α-cristobalite SiO2(101) with 4.9 single silanols per nm², band of the antisymmetric C-H stretch of CH3 bonded to C (4 modes per cell) at the reacting site after the step O-H* + SiMe3(NEt2) → O-SiMe2(NEt2)* + CH4, 1.6 nm² cell; r2SCAN+rVV10 (remark: such values missed their lab check in r2SCAN+rVV10; the product may have lower forms); minimum harmonic wavenumber among the band's modes 3095 cm⁻¹; highest harmonic frequency in the band 3110 cm⁻¹